DFT results

Sr₂FeB₂O₆ [P2₁/c] / PBE+U / maximum spin magnetic moment on a single atom 3.740 Bohr magnetons